DFT results

Calculations on N at the Σ5 (310)[001] symmetric tilt grain boundary in fcc Rh (one solute atom per 0.91 nm²) with DFT (PBEsol) (remark: the same calculation in r2SCAN missed its lab check) yield a segregation energy from an interstitial site in bulk Rh (negative if bound) (most stable site) of -1.31 eV.